Simulation summary

When Ge on Ti's site in amorphous TiSi (mean over sites) is calculated with PBEsol on r2SCAN geometries (remark: not checked against measurements; a learned potential made the glass; some hops differ from the host atom's; sites were chosen for an easy hop of the host's atom), the binding energy to a neighbouring Ti vacancy (positive if they attract) is -0.45 eV.